Simulation summary

Formula, Symmetry, System, Method, Mössbauer quadrupole splitting of iridium [mm/s], Electric field gradient V_zz at Ir [×10²¹ V/m²], Asymmetry parameter of the electric field gradient at Ir
yttrium iridium germanide (Y3Ir2Ge4), C2/m, 193Ir Mössbauer spectrum, r²SCAN, 3.56, 22.3, 0.46